Calculated properties

| compound | system | method | mean radial displacement of the defect's first coordination shell (positive outward) [Å] | largest atomic shift in the host crystal [Å] |
|---|---|---|---|---|
| Hf₂Eu₂O₇ pyrochlore | neutral oxygen vacancy (VO) (next to 2 Hf), 44-atom cell | DFT (PBEsol) | 0.151 | 0.780 |